Computed values

According to r²SCAN, CdP2O6 (space group Pbca) has a V_zz at the Cd nucleus of -8.27 ×10²¹ V/m² and a η of the EFG at Cd of 0.56.